Calculated properties

| compound | space group | theory | result | measured |
|---|---|---|---|---|
| LiNi₂O₄ | Imma, No. 74 | r2SCAN+U+rVV10 | theoretical density 4.89 g/cm^3; decomposition energy (negative if stable) 1 meV per atom | - |
| Tb₅ZnS₄ | I4/m, No. 87 | r2SCAN | theoretical density 7.46 g/cm^3; decomposition energy (negative if stable) -5 meV per atom; density of states at the Fermi energy 0.31 per eV per atom | - |
| SrV8O18 | P2/c | r2SCAN+U | theoretical density 3.85 g/cm^3; decomposition energy (negative if stable) 72 meV per atom | - |
| RbInSb | C2/m | r2SCAN+rVV10 | theoretical density 5.10 g/cm^3; decomposition energy (negative if stable) -37 meV per atom; cohesive energy Ec 2.60 eV per atom | - |
| rhombohedral LaAlO3 | R-3c | r2SCAN | theoretical density 6.52 g/cm^3; decomposition energy (negative if stable) -69 meV per atom; cohesive energy Ec 6.82 eV per atom | density 6.532 g/cm³ (perovskite, from unit-cell volume) |
| Au₂GeO₃ | P2₁2₁2₁, No. 19 | r2SCAN | theoretical density 9.77 g/cm^3; decomposition energy (negative if stable) 237 meV per atom; cohesive energy Ec 3.88 eV per atom | - |
| AuSb | P63/mmc | r2SCAN+rVV10 | theoretical density 11.33 g/cm^3; decomposition energy (negative if stable) 69 meV per atom; cohesive energy Ec 3.28 eV per atom; density of states at the Fermi energy 0.41 per eV per atom | - |
| La₁₁V₄O₂₆ | P1, No. 1 | r2SCAN+U | theoretical density 5.43 g/cm^3; decomposition energy (negative if stable) -11 meV per atom | - |
| Ag₂HgGeTe₃Se | Cm, No. 8 | r2SCAN+rVV10 | theoretical density 6.60 g/cm^3; decomposition energy (negative if stable) 27 meV per atom; cohesive energy Ec 2.79 eV per atom | - |
| Sm₃Co₂Ge₃ | Cmcm, No. 63 | r2SCAN | theoretical density 8.12 g/cm^3; decomposition energy (negative if stable) 45 meV per atom; density of states at the Fermi energy 0.33 per eV per atom | - |
| CsNa2AuS2 | Pnnm | r2SCAN+rVV10 | theoretical density 4.13 g/cm^3; decomposition energy (negative if stable) 44 meV per atom; cohesive energy Ec 3.20 eV per atom | - |
| Co₁₆Si₁₅As | Fm3̄m, No. 225 | r2SCAN | theoretical density 6.97 g/cm^3; decomposition energy (negative if stable) 194 meV per atom; cohesive energy Ec 4.91 eV per atom; density of states at the Fermi energy 0.25 per eV per atom | - |